Task: estimate the LAK result for a two-dimensional (2D) nanosheet of Se₈Sn₃Zr in P3̄m1, No. 164 (layer count 1) (remark: doubtful: it includes the strain energy of another functional's geometry).
Answer: ΔEf -0.5 eV per atom

Task: estimate the LDA result for Al₂Mg₅ in C2/m, No. 12 (remark: doubtful: it includes the strain energy of another functional's geometry).
Answer: ΔEf 0.0 eV per atom

Task: estimate the GGA-PBE result for ErRuNiSi2 in I-4m2.
Answer: ΔEf -0.8 eV per atom

Task: estimate the rev-vdW-DF2 result for a two-dimensional (2D) nanosheet of Br₆FeNi₂ in C2/m, No. 12 (layer count 1).
Answer: ΔEf -0.5 eV per atom

Task: estimate the PET-OMat-S (machine-learned potential) result for AlCd₃Mg₃ in Cm, No. 8.
Answer: ΔEf 0.0 eV per atom

Q: What does r²SCAN give for CGe₃Pb₃Sn in Amm2, No. 38?
A: The ΔEf is 0.6 eV per atom.

Task: estimate the MACE-MPA-0 (machine-learned potential) result for Mg₆O₁₂SeTe in R3̄, No. 148.
Answer: ΔEf -2.2 eV per atom

Q: What does PET-OMat-S (machine-learned potential) give for AlAs₄Ga₅P₂ in P1, No. 1?
A: The ΔEf is -0.4 eV per atom.